First-principles data

compound & space group & system & theory & theoretical energy gap [eV] & experimental value \\
\hline
NiSi & Fm-3m & - & PBEsol & 0.00 & NiSi (Pnma): band gap = 0 eV (metallic, no gap) \\
ScY3O6 & R3, rhombohedral & - & PW91 & 4.68 & - \\
ordered Mo0.25W0.75Se2 & - & atomically thin sheet, +1% biaxial strain in its plane & r2SCAN & 1.48 & - \\
K2TaNbO6 & Fm-3m & -2.4% biaxial strain in the (001) plane & SCAN & 2.19 & unstrained KTa0.5Nb0.5O3 (alloy): band gap = 3.6 eV \\
Al2Ga2SiO8 & C2/m, monoclinic & +1.6% biaxial strain in the (001) plane & PBEsol & 2.83 & - \\
CoRh & P-6m2, hexagonal & +2.4% biaxial strain in the (10-10) plane & rSCAN & 0.00 & - \\
cubic TiS2 & - & at 2 GPa & GFN1-xTB (tight binding) & 0.18 & TiS2 (1T, P-3m1) at ambient pressure: band gap = 0.17 eV \\
ZnPtTi2 & P4mm, tetragonal & - & PBE & 0.00 & - \\
TiZrPb2O6 & Pmm2, orthorhombic & +0.75% uniaxial strain along [100] & PBE & 2.24 & - \\
SnMgO2 & Imma, orthorhombic & -3.6% uniaxial strain along [010] & HSE06@PBE & 2.09 & - \\
Pd3PtGe2Si2 & Pm, monoclinic & +2.25% shear strain between [100] and [010] & PBEsol & 0.00 & - \\
GaIn2Cu3Se6 & P-4m2, tetragonal & +0.5% biaxial strain in the (001) plane & PBE0 & 1.40 & - \\